Simulation summary

Crystal & Space group & Method & Result \\
\hline
Pt₇Rh & Fm3̄m & r²SCAN & field gradient Vzz (Rh) 0.00 ×10²¹ V/m² \\
Zn₅TaZr₄ & P4/mmm & r²SCAN & field gradient Vzz (Ta) -0.37 ×10²¹ V/m²; field gradient's asymmetry (Ta) 0.00; quadrupole coupling size (Ta) 28.3 MHz; highest NQR line (Ta) 6.06 MHz \\
V₂RhK₃O₈ & P3̄m1 & r²SCAN & field gradient Vzz (Rh) -1.46 ×10²¹ V/m²; field gradient's asymmetry (Rh) 0.00; field gradient Vzz (V) -3.37 ×10²¹ V/m²; field gradient's asymmetry (V) 0.00; quadrupole coupling size (V) 4.24 MHz; highest NQR line (V) 0.908 MHz \\
MoSrON₂ & Pmc2₁ & r²SCAN & field gradient Vzz (Sr) -6.38 ×10²¹ V/m²; field gradient's asymmetry (Sr) 0.71; quadrupole coupling size (Sr) 47.1 MHz; highest NQR line (Sr) 7.52 MHz; field gradient Vzz (Mo) -17.0 ×10²¹ V/m²; field gradient's asymmetry (Mo) 0.34 \\